Simulation summary

Formula & Case & Functional & Remark & Length of the new H-W bond in the product [Å] \\
\hline
native oxide of tungsten, modeled as amorphous WO$_{3}$ with 4.1 OH per nm² & reaction C4H10O3P* + H2 → BuPO3H2 + H* at a full inhibitor layer of butylphosphonic acid (bound by BuPO3H2 + OH* → PC4H10O3* + H2O; 1.4 per nm²), supercell area of 1.46 nm² & r2SCAN+rVV10 & one patch of a glass that a learned potential made; other bonds change too & 1.73 \\